DLPNO-CCSD(T)/CBS//B3LYP-D4 plus ωB97M-V/SMD solvation predicts that the reaction of HBr with GaCl2(PH2)(H2O) in water to give PH3 and GaBrCl2(H2O) (undissociated molecules at 1 mol/L in pure water, no explicit solvent) (remark: checked against only a few measurements) has a free energy of reaction ΔGr (T = 25 °C) of -72.8 kJ/mol.
DLPNO-CCSD(T)/CBS//B3LYP-D4 plus ωB97M-V/SMD solvation predicts that the aqueous-phase reaction between H2O and SiF3(OGe(OH)3) producing SiF3(OH) and Ge(OH)4 (undissociated molecules at 1 mol/L in pure water, no explicit solvent) (remark: checked against only a few measurements) has a free energy of reaction ΔGr (T = 25 °C) of -3.6 kJ/mol.
DLPNO-CCSD(T)/CBS//B3LYP-D4 plus ωB97M-V/SMD solvation gives the aqueous-phase reaction between NH2OH and Ge(OH)3(OGe(OH)3) producing Ge(OH)3(ONH2) and Ge(OH)4 (undissociated molecules at 1 mol/L in pure water, no explicit solvent) (remark: checked against only a few measurements) a free energy of reaction ΔGr (T = 25 °C) of 6.0 kJ/mol.
LC-ωPBE-D3(BJ)/SMD//B3LYP-D4 gives the reaction of SiF(OH)2(CH3) with HF in water to give CH4 and SiF2(OH)2 (undissociated molecules at 1 mol/L in pure water, no explicit solvent) (remark: checked against only a few measurements; the continuum hydrates HF too weakly) a free energy of reaction ΔGr (T = 25 °C) of -116.3 kJ/mol.
PBE0-D3(BJ)/SMD//B3LYP-D4 predicts that the reaction of HF with GeHF(GeH3)2 in water to give GeF2(GeH3)2 and H2 (undissociated molecules at 1 mol/L in pure water, no explicit solvent) (remark: checked against only a few measurements; the continuum hydrates HF too weakly) has a free energy of reaction ΔGr (T = 25 °C) of -38.7 kJ/mol.
PBE0-D3(BJ)/SMD//B3LYP-D4 predicts that the aqueous-phase reaction of H3PO4 with Si(OH)3(SiH3) to form Si(OH)3(OP(O)(OH)2) and SiH4 (undissociated molecules at 1 mol/L in pure water, no explicit solvent) (remark: checked against only a few measurements) has a free energy of reaction ΔGr (T = 25 °C) of -102.9 kJ/mol.
LC-ωPBE-D3(BJ)/SMD//B3LYP-D4 gives the reaction of HCl with SiH(OSiH3)3 in water to give H2 and SiCl(OSiH3)3 (undissociated molecules at 1 mol/L in pure water, no explicit solvent) (remark: checked against only a few measurements) a free energy of reaction ΔGr (T = 25 °C) of -74.2 kJ/mol.
LC-ωPBE-D3(BJ)/SMD//B3LYP-D4 predicts that the aqueous reaction H3PO4 + [BF(OH)2(OSiH3)]⁻ → [P(O)(OH)2(OBF(OH)2)]⁻ + SiH3(OH) (undissociated molecules at 1 mol/L in pure water, no explicit solvent) (remark: checked against only a few measurements) has a free energy of reaction ΔGr (T = 25 °C) of -33.0 kJ/mol.
LC-ωPBE-D3(BJ)/SMD//B3LYP-D4 predicts that the aqueous reaction H2O2 + Si2H6 → H2O + SiH2(OH)(SiH3) (undissociated molecules at 1 mol/L in pure water, no explicit solvent) (remark: checked against only a few measurements) has a free energy of reaction ΔGr (T = 25 °C) of -406.6 kJ/mol.
ωB97M-V/C-PCM//B3LYP-D4 predicts that the reaction of HOCl with GeH2(GeH3)2 in water to give HCl and GeH2(GeH3)(OGeH3) (undissociated molecules at 1 mol/L in pure water, no explicit solvent) (remark: checked against only a few measurements) has a free energy of reaction ΔGr (T = 25 °C) of -253.0 kJ/mol.
DLPNO-CCSD(T)/CBS//B3LYP-D4 plus ωB97M-V/SMD solvation gives the aqueous reaction H2O2 + In(OH)2(NH2)(H2O) → In(OH)2(ONH2)(H2O) + H2O (undissociated molecules at 1 mol/L in pure water, no explicit solvent) (remark: checked against only a few measurements) a free energy of reaction ΔGr (T = 25 °C) of -72.5 kJ/mol.
LC-ωPBE-D3(BJ)/SMD//B3LYP-D4 gives the reaction of CH3C(O)OOH with Si(SiH3)2(OSiH3)2 in water to give CH3COOH and Si(SiH3)(OSiH3)3 (undissociated molecules at 1 mol/L in pure water, no explicit solvent) (remark: checked against only a few measurements) a free energy of reaction ΔGr (T = 25 °C) of -542.3 kJ/mol.
ωB97M-V/SMD//B3LYP-D4 gives the aqueous reaction H2O2 + In(OH)2(PH2)(H2O) → H2O + In(OH)2(OPH2)(H2O) (undissociated molecules at 1 mol/L in pure water, no explicit solvent) (remark: checked against only a few measurements) a free energy of reaction ΔGr (T = 25 °C) of -296.6 kJ/mol and an electronic reaction energy of -312.1 kJ/mol.
PBE0-D3(BJ)/SMD//B3LYP-D4 predicts that the reaction of Si(OH)2(OSiH3)(CH2CH3) with HF in water to give SiF(OH)2(CH2CH3) and SiH3(OH) (undissociated molecules at 1 mol/L in pure water, no explicit solvent) (remark: checked against only a few measurements; the continuum hydrates HF too weakly) has a free energy of reaction ΔGr (T = 25 °C) of -30.0 kJ/mol.
LC-ωPBE-D3(BJ)/SMD//B3LYP-D4 gives the aqueous reaction Si(OH)2(CH3)(OSi(OH)3) + HF → SiF(OH)2(CH3) + Si(OH)4 (undissociated molecules at 1 mol/L in pure water, no explicit solvent) (remark: checked against only a few measurements; the continuum hydrates HF too weakly) a free energy of reaction ΔGr (T = 25 °C) of -32.6 kJ/mol.
ωB97M-V/C-PCM//B3LYP-D4 predicts that the reaction of H2O2 with SiH(OH)2(GeH3) in water to give H2O and Si(OH)3(GeH3) (undissociated molecules at 1 mol/L in pure water, no explicit solvent) (remark: checked against only a few measurements) has a free energy of reaction ΔGr (T = 25 °C) of -445.7 kJ/mol.
PBE0-D3(BJ)/SMD//B3LYP-D4 gives the reaction of HCl with SiH(SiH3)3 in water to give SiHCl(SiH3)2 and SiH4 (undissociated molecules at 1 mol/L in pure water, no explicit solvent) (remark: checked against only a few measurements) a free energy of reaction ΔGr (T = 25 °C) of -60.8 kJ/mol.
PBE0-D3(BJ)/SMD//B3LYP-D4 predicts that the reaction of Si(OCH3)(OSiH3)3 with H2O in water to give Si(OH)(OCH3)(OSiH3)2 and SiH3(OH) (undissociated molecules at 1 mol/L in pure water, no explicit solvent) (remark: checked against only a few measurements) has a free energy of reaction ΔGr (T = 25 °C) of 6.6 kJ/mol.
ωB97M-V/SMD//B3LYP-D4 predicts that the aqueous reaction H3PO4 + SiF2(OH)(OSiH3) → SiF2(OH)(OP(O)(OH)2) + SiH3(OH) (undissociated molecules at 1 mol/L in pure water, no explicit solvent) (remark: checked against only a few measurements) has a free energy of reaction ΔGr (T = 25 °C) of 23.0 kJ/mol and an electronic reaction energy of 20.0 kJ/mol.
DLPNO-CCSD(T)/CBS//B3LYP-D4 plus ωB97M-V/SMD solvation predicts that the aqueous reaction Si(NH2)3(N(SiH3)2) + H2O → Si(OH)(NH2)3 + SiH3(NHSiH3) (undissociated molecules at 1 mol/L in pure water, no explicit solvent) (remark: checked against only a few measurements) has a free energy of reaction ΔGr (T = 25 °C) of -39.8 kJ/mol.
ωB97M-V/SMD//B3LYP-D4 predicts that the reaction of CH3C(O)OOH with GeH2(OH)(SnH3) in water to give CH3COOH and GeH2(OH)(OSnH3) (undissociated molecules at 1 mol/L in pure water, no explicit solvent) (remark: checked against only a few measurements) has a free energy of reaction ΔGr (T = 25 °C) of -361.9 kJ/mol and an electronic reaction energy of -366.1 kJ/mol.
r²SCAN-D4/SMD//B3LYP-D4 predicts that the aqueous reaction HF + Si(OH)2(NHSiH3)(OP(O)(OH)2) → SiH3(NH2) + SiF(OH)2(OP(O)(OH)2) (undissociated molecules at 1 mol/L in pure water, no explicit solvent) (remark: checked against only a few measurements; the continuum hydrates HF too weakly) has a free energy of reaction ΔGr (T = 25 °C) of -68.1 kJ/mol.
r²SCAN-D4/SMD//B3LYP-D4 gives the reaction of H2O with SiF(OH)2(OSiF3) in water to give SiF3(OH) and SiF(OH)3 (undissociated molecules at 1 mol/L in pure water, no explicit solvent) (remark: checked against only a few measurements) a free energy of reaction ΔGr (T = 25 °C) of -4.2 kJ/mol.
ωB97M-V/C-PCM//B3LYP-D4 gives the reaction of HF with Si(OH)(SiH3)2(OSiH3) in water to give SiF(OH)(SiH3)(OSiH3) and SiH4 (undissociated molecules at 1 mol/L in pure water, no explicit solvent) (remark: checked against only a few measurements) a free energy of reaction ΔGr (T = 25 °C) of -165.1 kJ/mol.